DFT results

Q: What does BLYP give for a Sn-on-Ga substitution in Y2Zn4GaAl3 in P-4m2, no. 115 (1 out of 4)?
A: The density of states within about 0.4 eV of the Fermi energy is 0.241 states/eV per atom.

Q: What does HSE06 give for a neutral Zn-site vacancy (4-fold site) in Ca2Pt4Zn3Ga in P-4m2, no. 115 (30-atom supercell)?
A: The density of states within about 0.4 eV of the Fermi energy is 0.262 states/eV per atom.